Relaxed structures from a DFT study of interstitial O near the interface of amorphous HfO2 on amorphous In3GaZn2O8

They can include metastable forms and reference structures, such as a clean host or a free molecule. Learned potentials proposed many of the starting structures, and made any amorphous part.

A periodic cell (Ga10Hf40In30O161Zn20, charge -2), relaxed in HSE06:
261
Lattice="11 0 0 0 11 0 0 0 26.6804" pbc="T T T"
O 5.153 3.343 0.051
O 2.644 1.186 0.223
O 4.308 5.845 0.338
In 1.67 9.213 0.28
O 4.975 10.946 0.527
Ga 0.791 4.149 0.716
O 3.478 8.345 0.7
O 10.408 5.456 0.89
Zn 4.496 1.81 1.03
In 9.637 1.854 0.958
O 0.29 7.809 1.138
O 7.028 5.402 1.394
O 7.416 9.707 1.429
Zn 6.915 7.522 1.593
In 9.605 9.428 1.795
O 1.908 5.132 1.937
O 0.737 10.238 1.878
Zn 7.107 0.537 2.008
O 0.513 2.758 1.968
Zn 5.729 4.052 1.966
In 3.629 6.577 2.112
In 4.755 9.584 2.065
In 1.772 1.065 2.173
O 8.76 7.472 2.265
In 8.82 5.246 2.39
Ga 0.673 6.475 2.409
O 9.216 0.43 2.457
O 6.285 2.247 2.484
O 3.467 2.236 2.676
O 9.057 3.198 2.801
O 5.307 7.697 2.814
O 3.076 10.477 3.055
O 2.059 7.406 3.239
O 4.642 5.062 3.322
Zn 3.01 3.951 3.355
O 5.76 10.731 3.572
O 10.524 5.811 3.671
In 1.499 9.289 3.736
Zn 4.277 0.939 3.904
Zn 7.56 2.418 3.913
O 10.305 9.194 3.941
In 10.941 3.514 3.995
O 0.653 1.339 4.269
O 7.878 5.613 4.301
In 9.894 0.214 4.478
In 9.128 7.447 4.494
In 5.742 6.503 4.638
O 1.817 4.023 4.832
O 7.963 0.684 4.957
O 7.174 8.057 4.977
In 6.595 9.935 5.312
O 3.457 1.331 5.572
O 7.032 3.075 5.702
O 9.785 3.656 5.691
O 3.788 6.876 5.681
O 1.825 9.27 5.79
Ga 8.071 4.624 5.869
In 1.504 1.151 6.231
In 2.577 5.261 6.287
O 6.249 5.46 6.368
O 4.712 9.694 6.368
O 10.633 0.055 6.497
O 9.844 7.859 6.452
Ga 3.333 8.444 6.528
In 7.611 1.413 6.935
Zn 5.474 3.566 6.884
Zn 0.212 9.152 6.892
Ga 4.225 0.382 6.952
O 7.421 10.35 7.21
O 5.551 1.544 7.428
O 3.798 4.212 7.536
O 8.749 5.263 7.5
O 0.989 5.493 7.539
In 10.55 3.948 7.678
O 2.697 0.277 7.946
O 0.831 2.233 7.926
Ga 9.125 7.016 7.874
O 9.053 2.273 8.092
Zn 6.375 6.019 8.165
O 2.848 8.064 8.278
In 10.299 0.555 8.549
O 7.529 7.534 8.73
O 6.32 4.049 8.838
O 0.435 9.717 8.814
Zn 1.461 6.715 8.996
In 7.012 9.632 9.077
Zn 2.141 1.885 9.34
O 10.363 7 9.259
Zn 5.423 1.295 9.425
In 2.577 9.748 9.51
In 4.309 4.433 9.56
O 5.004 10.364 9.589
O 9.016 10.015 9.74
O 7.278 1.234 9.768
In 8.012 3.322 9.756
O 10.031 4.197 9.798
O 5.279 6.388 9.836
O 3.981 2.42 9.902
Ga 10.47 8.768 10.225
O 2.667 5.634 10.255
O 10.424 1.165 10.51
O 2.308 0.4 10.745
O 1.292 8.013 10.678
Ga 9.794 5.872 10.755
In 7.014 7.026 10.97
In 3.799 7.149 11.129
O 1.653 2.928 11.18
O 8.009 5.235 11.168
O 6.632 9.037 11.156
In 8.528 0.545 11.254
O 9.155 7.627 11.324
O 3.553 9.106 11.547
Ga 5.15 10.095 11.542
In 10.616 2.995 11.577
Zn 0.748 0.348 11.836
O 8.527 2.673 11.781
In 3.559 1.883 11.921
O 4.056 4.035 12.11
In 2.04 4.748 12.095
O 10.882 5.21 12.146
O 10.794 9.655 12.068
O 5.418 0.848 12.235
O 5.424 6.718 12.551
In 1.337 8.301 12.75
Zn 8.056 4.183 12.907
O 8.076 10.668 13.036
O 2.606 6.562 13.138
In 9.135 8.762 13.079
O 10.841 1.479 13.153
Ga 4.984 5.066 13.275
O 2.64 0.983 13.567
O 5.223 9.821 13.661
O 6.405 4.072 13.81
O 10.72 7.468 13.838
O 1.24 3.894 13.931
Zn 5.89 8.017 13.988
O 7.752 7.729 14.117
Hf 6.378 0.385 14.217
Hf 10.992 5.556 14.345
Zn 3.396 10.344 14.326
O 9.223 4.561 14.406
O 2.264 8.75 14.599
Zn 9.813 0.696 14.697
Hf 1.21 1.998 14.685
O 4.334 5.283 15.006
O 5.248 1.904 15.108
Hf 3.145 6.993 15.322
O 8.099 0.445 15.4
O 0.519 10.922 15.385
Zn 8.319 6.715 15.594
O 10.466 2.408 15.656
O 4.917 7.952 15.685
Hf 5.846 3.888 15.788
O 1.51 5.881 15.771
O 2.489 2.343 16.221
O 10.041 5.939 16.223
O 5.88 10.724 16.162
O 3.149 10.687 16.282
O 7.517 2.811 16.392
Hf 9.3 3.849 16.43
O 6.966 5.452 16.389
Hf 1.397 9.72 16.696
Hf 4.375 1.174 16.851
O 7.692 7.932 17.083
O 2.459 7.815 17.185
Hf 5.855 8.918 17.209
Hf 7.842 0.923 17.329
O 4.662 3.38 17.336
O 10.816 8.281 17.383
O 0.198 4.11 17.567
Hf 0.686 6.404 17.606
O 9.52 10.687 17.694
Hf 2.087 3.309 17.898
O 9.299 2.093 18.224
O 8.697 4.674 18.193
O 5.991 1.258 18.297
Hf 7.133 6.015 18.36
O 5.364 7.39 18.448
Hf 9.091 8.807 18.382
O 4.56 9.902 18.524
O 7.274 10.026 18.526
O 1.338 10.671 18.472
O 3.413 1.861 18.676
O 2.234 5.192 18.666
O 0.952 2.143 19.101
Hf 10.551 0.576 19.242
O 6.034 4.773 19.296
Hf 5.289 2.966 19.449
Hf 10.122 3.693 19.421
O 10.747 5.918 19.468
O 8.386 7.184 19.517
Hf 3.718 8.178 19.474
O 1.613 7.755 19.764
O 10.093 9.478 20.019
Hf 2.557 0.685 20.123
Hf 5.98 10.707 20.056
O 6.894 2.389 20.473
Hf 1.605 5.798 20.601
O 3.713 6.534 20.632
O 4.578 1.022 20.728
O 9.896 1.962 20.683
O 8.764 4.5 20.701
O 2.79 9.739 20.773
O 5.141 9.037 20.904
O 0.698 0.191 21.002
O 0.532 4.04 20.985
O 4.37 3.66 21.139
Hf 9.374 6.332 21.151
Hf 0.796 9.087 21.227
O 7.404 10.613 21.412
O 2.35 1.949 21.712
O 0.187 6.981 21.864
Hf 7.552 3.449 21.972
Hf 0.362 2.178 22.113
O 8.172 7.639 22.107
Hf 4.461 5.463 22.223
O 6.482 5.171 22.34
O 2.33 5.586 22.482
Hf 4.209 2.132 22.686
Hf 4.022 9.118 22.665
Hf 8.358 9.557 22.715
O 2.094 8.497 22.829
O 10.377 9.431 22.836
O 4.171 0.046 23.138
O 8.896 5.36 23.061
O 6.258 2.323 23.213
O 8.955 2.591 23.228
O 5.016 7.308 23.167
O 4.144 4.04 23.645
O 0.463 0.851 23.704
Hf 7.261 6.607 23.725
O 0.495 3.329 23.784
Hf 1.404 6.801 23.794
O 7.328 8.662 24.226
O 8.706 10.894 24.314
O 3.256 1.88 24.542
Hf 9.778 4.139 24.494
Hf 7.569 1.634 24.667
Hf 10.79 10.256 24.75
O 4.117 9.138 24.769
O 10.982 5.815 24.867
O 6.109 0.226 24.975
O 5.801 5.772 25
O 2.93 6.336 24.953
O 0.52 8.262 25.186
Hf 3.96 0.087 25.325
O 1.884 10.463 25.273
Hf 1.274 1.879 25.361
O 8.027 3.483 25.419
O 8.422 6.309 25.453
Hf 3.866 4.394 25.606
Hf 4.612 7.388 25.638
Hf 7.319 9.873 26.032
O 2.079 3.749 26.14
O 10.591 3.143 26.201
Zn 6.985 4.852 26.25
Hf 10.113 7.078 26.218
O 10.846 0.619 26.29
O 9.344 9.104 26.27
O 7.936 0.979 26.649
O 6.199 8.201 26.554

A periodic cell (Ga10Hf40In30O161Zn20, charge -2), relaxed in HSE06:
261
Lattice="11 0 0 0 11 0 0 0 26.6804" pbc="T T T"
O 5.153 3.332 0.049
O 2.663 1.155 0.212
In 1.693 9.204 0.246
O 4.319 5.84 0.329
O 5.008 10.941 0.513
Ga 0.816 4.121 0.722
O 3.499 8.339 0.702
In 9.638 1.846 0.947
O 10.469 5.407 0.93
Zn 4.5 1.794 1.02
O 0.414 7.772 1.112
O 7.02 5.348 1.406
O 7.398 9.696 1.437
Zn 6.923 7.452 1.469
O 8.867 7.384 1.671
In 9.587 9.44 1.758
O 0.733 10.212 1.878
Zn 7.106 0.533 1.996
O 0.529 2.721 1.968
Zn 5.725 4.02 1.984
O 1.939 5.093 1.961
In 4.807 9.558 2.038
In 3.65 6.563 2.106
In 1.787 1.031 2.152
In 8.845 5.255 2.357
Ga 0.711 6.456 2.397
O 9.218 0.427 2.459
O 6.296 2.23 2.499
O 3.474 2.213 2.671
O 9.079 3.208 2.806
O 5.365 7.661 2.773
O 3.097 10.445 3.023
O 4.652 5.046 3.335
O 2.097 7.362 3.275
Zn 3.018 3.931 3.351
O 5.767 10.712 3.572
O 10.502 5.919 3.667
In 1.514 9.254 3.692
Zn 4.278 0.906 3.891
Zn 7.586 2.408 3.908
O 10.255 9.127 3.883
In 10.951 3.448 3.984
O 0.651 1.304 4.271
O 7.918 5.643 4.274
In 9.901 0.162 4.473
In 5.78 6.509 4.601
In 9.216 7.405 4.613
O 1.807 4.016 4.82
O 7.255 8.077 4.884
O 7.984 0.683 4.959
In 6.622 9.929 5.299
O 3.462 1.314 5.559
O 7.053 3.084 5.694
O 9.806 3.677 5.675
O 3.823 6.876 5.671
O 1.832 9.267 5.753
Ga 8.091 4.632 5.851
In 1.514 1.124 6.227
In 2.59 5.267 6.258
O 6.295 5.489 6.344
O 4.734 9.684 6.356
O 10.642 0.03 6.496
O 9.887 7.88 6.525
Ga 3.345 8.443 6.502
Ga 4.242 0.374 6.939
In 7.619 1.41 6.932
Zn 5.497 3.575 6.865
Zn 0.28 9.155 6.934
O 7.429 10.342 7.204
O 5.561 1.546 7.415
O 3.826 4.233 7.509
O 8.781 5.273 7.48
O 1.01 5.488 7.526
In 10.568 3.946 7.67
O 2.714 0.263 7.936
O 0.84 2.22 7.918
Ga 9.141 7.012 7.917
O 9.065 2.275 8.078
Zn 6.373 6.026 8.155
O 2.831 8.073 8.247
In 10.302 0.553 8.548
O 7.535 7.53 8.736
O 6.333 4.056 8.82
O 0.457 9.73 8.838
Zn 1.476 6.708 8.99
In 7.023 9.634 9.076
Zn 2.145 1.878 9.338
O 10.388 6.993 9.282
Zn 5.429 1.296 9.416
In 4.314 4.435 9.543
In 2.605 9.745 9.514
O 5.016 10.366 9.583
In 8.021 3.324 9.748
O 9.028 10.012 9.735
O 7.288 1.232 9.754
O 10.035 4.197 9.793
O 5.28 6.39 9.829
O 3.988 2.424 9.891
O 2.673 5.625 10.249
Ga 10.487 8.771 10.238
O 10.427 1.164 10.508
O 2.319 0.402 10.743
O 1.315 8.011 10.683
Ga 9.798 5.869 10.767
In 7.014 7.024 10.974
In 3.797 7.14 11.14
O 1.655 2.925 11.174
O 8.011 5.233 11.167
O 6.646 9.04 11.154
In 8.531 0.545 11.253
O 9.158 7.626 11.326
O 3.572 9.105 11.532
Ga 5.164 10.095 11.543
In 10.618 2.992 11.579
Zn 0.757 0.348 11.835
O 8.527 2.673 11.773
In 3.566 1.883 11.918
O 4.058 4.032 12.11
In 2.043 4.741 12.095
O 10.885 5.202 12.149
O 10.8 9.652 12.065
O 5.425 0.851 12.229
O 5.429 6.715 12.551
In 1.337 8.294 12.754
Zn 8.052 4.176 12.908
O 8.083 10.671 13.037
O 2.613 6.558 13.13
In 9.134 8.762 13.08
O 10.84 1.475 13.15
Ga 4.984 5.064 13.277
O 2.638 0.982 13.562
O 5.224 9.823 13.66
O 6.402 4.067 13.811
O 10.719 7.462 13.834
O 1.239 3.889 13.931
Zn 5.888 8.018 13.993
O 7.75 7.726 14.115
Hf 6.375 0.389 14.224
Hf 10.989 5.549 14.349
Zn 3.395 10.345 14.33
O 9.222 4.552 14.404
O 2.268 8.746 14.592
Zn 9.807 0.695 14.699
Hf 1.208 1.993 14.687
O 4.33 5.284 15.005
O 5.239 1.903 15.109
Hf 3.141 6.994 15.328
O 8.093 0.445 15.403
O 0.513 10.917 15.383
Zn 8.313 6.718 15.598
O 10.463 2.406 15.655
O 4.911 7.954 15.685
Hf 5.839 3.889 15.792
O 1.505 5.88 15.772
O 2.48 2.343 16.226
O 10.034 5.938 16.22
O 5.872 10.727 16.165
O 3.14 10.688 16.282
O 7.509 2.811 16.392
Hf 9.294 3.845 16.432
O 6.955 5.456 16.387
Hf 1.388 9.722 16.705
Hf 4.364 1.176 16.857
O 7.681 7.935 17.082
O 2.449 7.818 17.184
Hf 5.844 8.92 17.215
Hf 7.832 0.925 17.334
O 4.652 3.379 17.336
O 10.806 8.282 17.386
O 0.188 4.112 17.568
Hf 0.677 6.404 17.613
O 9.508 10.691 17.698
Hf 2.077 3.312 17.904
O 9.289 2.099 18.222
O 8.687 4.679 18.188
O 5.981 1.261 18.303
Hf 7.123 6.018 18.359
Hf 9.08 8.81 18.386
O 5.351 7.393 18.45
O 4.545 9.903 18.527
O 7.26 10.027 18.528
O 1.325 10.675 18.474
O 3.401 1.863 18.68
O 2.221 5.195 18.673
O 0.941 2.147 19.105
Hf 10.538 0.581 19.249
O 6.019 4.778 19.289
Hf 10.111 3.7 19.425
Hf 5.277 2.973 19.456
O 10.735 5.924 19.469
O 8.372 7.189 19.517
Hf 3.707 8.18 19.484
O 1.603 7.759 19.772
O 10.078 9.482 20.023
Hf 2.541 0.693 20.132
Hf 5.961 10.706 20.059
O 6.88 2.406 20.479
Hf 1.59 5.805 20.618
O 3.7 6.537 20.641
O 4.565 1.028 20.731
O 9.882 1.97 20.682
O 8.746 4.51 20.694
O 2.773 9.745 20.784
O 5.121 9.036 20.911
O 0.681 0.195 21.006
O 0.516 4.048 20.988
O 4.353 3.671 21.142
Hf 9.358 6.339 21.153
Hf 0.781 9.09 21.24
O 7.39 10.618 21.404
O 2.331 1.954 21.719
O 0.166 6.983 21.872
Hf 7.542 3.469 21.978
Hf 0.338 2.187 22.125
O 8.156 7.644 22.107
Hf 4.44 5.473 22.238
O 6.466 5.189 22.343
O 2.308 5.607 22.501
Hf 4.196 2.138 22.683
Hf 3.987 9.122 22.669
Hf 8.346 9.564 22.709
O 2.062 8.497 22.844
O 10.361 9.435 22.837
O 4.158 0.049 23.134
O 8.888 5.362 23.058
O 6.247 2.341 23.216
O 8.945 2.607 23.225
O 4.977 7.318 23.194
O 4.125 4.042 23.646
O 0.427 0.864 23.709
Hf 7.263 6.609 23.738
O 0.488 3.348 23.788
Hf 1.35 6.801 23.833
O 7.328 8.67 24.225
O 8.689 10.911 24.297
O 3.248 1.882 24.537
Hf 9.776 4.162 24.517
Hf 7.565 1.646 24.656
O 4.082 9.146 24.771
Hf 10.763 10.245 24.762
O 10.947 5.824 24.934
O 6.099 0.238 24.956
O 5.784 5.763 24.99
O 2.892 6.334 24.974
O 0.475 8.268 25.207
Hf 3.957 0.094 25.318
Hf 1.264 1.867 25.35
O 1.868 10.474 25.251
O 8.031 3.477 25.433
O 8.396 6.287 25.456
Hf 3.863 4.388 25.608
Hf 4.588 7.383 25.609
Hf 7.298 9.893 26.023
O 2.09 3.721 26.147
O 10.595 3.126 26.2
Zn 6.955 4.828 26.247
O 9.343 9.172 26.242
O 10.855 0.611 26.308
Hf 10.038 7.101 26.334
O 6.17 8.223 26.513
O 7.929 0.976 26.648

A periodic cell (Ga10Hf40In30O161Zn20, charge -1, net moment 1 μB), relaxed in HSE06:
261
Lattice="11 0 0 0 11 0 0 0 26.6804" pbc="T T T"
O 5.147 3.374 0.046
O 6.237 8.309 -0.001
O 2.608 1.201 0.23
In 1.669 9.21 0.268
O 4.343 5.877 0.356
O 4.969 0.013 0.561
Ga 0.786 4.14 0.717
O 3.483 8.362 0.692
O 10.399 5.447 0.889
In 9.639 1.82 0.962
Zn 4.398 1.87 0.999
O 0.287 7.798 1.14
O 7.042 5.379 1.397
O 7.395 9.731 1.393
Zn 6.882 7.398 1.638
In 9.694 9.354 1.79
Zn 6.978 0.63 1.893
O 1.905 5.129 1.932
O 0.741 10.229 1.876
O 0.496 2.748 1.969
Zn 5.7 4.072 1.977
In 3.616 6.582 2.12
In 4.706 9.595 2.061
In 1.758 1.063 2.195
O 8.729 7.478 2.261
O 9.102 0.312 2.401
In 8.831 5.206 2.403
Ga 0.671 6.461 2.417
O 6.249 2.296 2.52
O 3.442 2.25 2.682
O 9.048 3.141 2.788
O 5.292 7.71 2.816
O 3.062 10.486 3.071
O 2.049 7.411 3.233
O 4.627 5.078 3.328
Zn 3.002 3.961 3.377
O 5.769 10.746 3.515
O 10.512 5.799 3.665
In 1.502 9.288 3.761
Zn 4.289 0.96 3.896
Zn 7.542 2.408 3.934
O 10.31 9.168 3.936
In 10.936 3.484 4.008
O 0.613 1.299 4.246
O 7.871 5.6 4.293
In 9.856 0.175 4.474
In 9.11 7.429 4.505
In 5.716 6.512 4.663
O 1.801 4.02 4.837
O 7.158 8.063 4.947
O 7.946 0.684 4.954
In 6.579 9.943 5.289
O 3.435 1.319 5.555
O 7.024 3.069 5.716
O 9.772 3.648 5.684
O 3.768 6.875 5.676
O 1.812 9.273 5.804
Ga 8.059 4.619 5.876
In 1.487 1.108 6.23
In 2.565 5.254 6.304
O 4.697 9.696 6.329
O 6.25 5.465 6.372
O 9.829 7.849 6.45
O 10.61 0.037 6.487
Ga 3.326 8.442 6.537
Ga 4.213 0.379 6.941
Zn 5.469 3.562 6.901
Zn 0.196 9.137 6.907
In 7.599 1.403 6.954
O 7.4 10.339 7.195
O 5.536 1.538 7.421
O 3.797 4.218 7.545
O 8.749 5.254 7.498
O 0.975 5.489 7.543
In 10.544 3.937 7.679
O 2.689 0.261 7.936
O 0.824 2.217 7.914
Ga 9.121 7.006 7.881
O 9.052 2.27 8.088
Zn 6.365 6.016 8.176
O 2.846 8.059 8.279
In 10.292 0.55 8.551
O 7.526 7.528 8.728
O 6.315 4.045 8.837
O 0.428 9.715 8.812
Zn 1.456 6.71 9.005
In 7.005 9.624 9.071
Zn 2.133 1.882 9.337
O 10.361 6.999 9.261
Zn 5.413 1.285 9.424
In 2.572 9.742 9.517
In 4.306 4.43 9.577
O 4.996 10.355 9.583
O 7.274 1.231 9.748
O 9.01 10.013 9.731
In 8.009 3.324 9.758
O 10.028 4.195 9.797
O 5.278 6.384 9.843
O 3.975 2.414 9.895
Ga 10.465 8.768 10.229
O 2.664 5.637 10.259
O 10.417 1.162 10.511
O 2.302 0.4 10.741
O 1.29 8.019 10.677
Ga 9.793 5.871 10.758
In 7.014 7.026 10.975
In 3.8 7.149 11.136
In 8.516 0.544 11.245
O 1.652 2.928 11.179
O 8.009 5.233 11.168
O 6.63 9.037 11.152
O 9.155 7.627 11.326
Ga 5.148 10.092 11.54
In 10.614 2.993 11.573
O 3.549 9.106 11.555
Zn 0.743 0.349 11.834
O 8.521 2.669 11.777
In 3.557 1.881 11.916
O 4.06 4.038 12.099
In 2.04 4.749 12.096
O 10.881 5.207 12.149
O 10.794 9.656 12.07
O 5.419 0.847 12.227
O 5.427 6.72 12.555
In 1.341 8.306 12.753
Zn 8.061 4.182 12.907
O 8.072 10.669 13.03
O 2.608 6.566 13.142
In 9.138 8.765 13.081
O 10.848 1.486 13.155
Ga 4.988 5.064 13.271
O 2.646 0.986 13.568
O 5.225 9.823 13.664
O 6.41 4.074 13.809
O 10.725 7.47 13.839
O 1.25 3.902 13.937
Zn 5.894 8.02 13.988
O 7.756 7.735 14.124
Hf 6.385 0.385 14.21
Hf 10.997 5.56 14.346
Zn 3.4 10.345 14.324
O 9.224 4.569 14.408
O 2.264 8.752 14.613
Zn 9.821 0.705 14.696
Hf 1.219 2.005 14.682
O 4.341 5.283 15.005
O 5.256 1.906 15.109
Hf 3.155 6.993 15.324
O 8.109 0.445 15.396
O 0.527 10.931 15.39
Zn 8.325 6.713 15.592
O 10.475 2.417 15.659
O 4.925 7.954 15.688
Hf 5.853 3.89 15.784
O 1.518 5.888 15.778
O 2.501 2.346 16.222
O 10.049 5.941 16.228
O 5.894 10.728 16.165
O 3.159 10.688 16.284
O 7.525 2.812 16.395
Hf 9.305 3.853 16.428
O 6.975 5.451 16.396
Hf 1.407 9.724 16.688
Hf 4.383 1.176 16.844
O 7.7 7.931 17.088
O 2.481 7.815 17.205
Hf 5.866 8.919 17.205
Hf 7.849 0.923 17.322
O 4.675 3.389 17.343
O 10.829 8.283 17.386
O 0.206 4.115 17.572
Hf 0.696 6.408 17.606
O 9.531 10.686 17.693
Hf 2.094 3.311 17.895
O 9.309 2.09 18.229
O 8.706 4.672 18.2
O 5.995 1.26 18.296
Hf 7.139 6.013 18.363
O 5.372 7.391 18.45
Hf 9.1 8.807 18.378
O 4.57 9.904 18.527
O 7.285 10.03 18.528
O 1.347 10.672 18.476
O 3.421 1.867 18.676
O 2.243 5.191 18.677
O 0.958 2.148 19.107
Hf 10.559 0.577 19.237
O 6.052 4.772 19.325
Hf 5.292 2.966 19.439
Hf 10.134 3.691 19.415
O 10.76 5.918 19.479
O 8.399 7.182 19.519
Hf 3.719 8.179 19.453
O 1.615 7.753 19.769
O 10.099 9.476 20.026
Hf 5.991 10.718 20.048
Hf 2.567 0.682 20.114
O 6.896 2.366 20.466
Hf 1.618 5.797 20.602
O 3.717 6.542 20.631
O 4.583 1.024 20.731
O 9.9 1.964 20.688
O 8.778 4.501 20.704
O 2.801 9.736 20.77
O 5.156 9.047 20.904
O 0.709 0.194 21.003
O 0.541 4.042 20.994
O 4.38 3.659 21.145
Hf 9.396 6.332 21.138
Hf 0.81 9.089 21.218
O 7.419 10.62 21.412
O 2.361 1.951 21.709
Hf 7.562 3.437 21.942
O 0.204 6.985 21.879
Hf 0.378 2.18 22.097
O 8.185 7.639 22.105
Hf 4.475 5.467 22.205
O 6.497 5.155 22.354
O 2.351 5.589 22.497
Hf 4.207 2.138 22.682
Hf 4.043 9.122 22.651
Hf 8.369 9.552 22.694
O 2.11 8.509 22.837
O 10.382 9.437 22.836
O 4.176 0.052 23.144
O 8.919 5.363 23.062
O 6.263 2.326 23.21
O 8.945 2.587 23.233
O 5.033 7.305 23.156
O 0.472 0.852 23.702
O 4.168 4.06 23.66
Hf 7.279 6.591 23.701
O 0.495 3.325 23.782
Hf 1.423 6.813 23.786
O 7.318 8.656 24.226
O 8.696 10.883 24.322
O 3.257 1.886 24.545
Hf 9.789 4.139 24.489
Hf 7.566 1.661 24.64
Hf 10.814 10.255 24.734
O 4.172 9.152 24.773
O 0.007 5.809 24.867
O 6.116 0.234 24.969
O 5.834 5.826 25.033
O 2.967 6.391 24.975
O 0.53 8.261 25.19
Hf 3.968 0.099 25.32
O 1.904 10.459 25.27
Hf 1.27 1.889 25.354
O 8.037 3.473 25.434
O 8.433 6.304 25.446
Hf 3.859 4.433 25.604
Hf 4.642 7.414 25.652
Hf 7.373 9.898 25.938
O 2.08 3.77 26.133
O 10.594 3.131 26.202
Zn 6.983 4.831 26.249
Hf 10.12 7.058 26.207
O 10.841 0.609 26.283
O 9.355 9.098 26.279
O 7.916 0.961 26.66
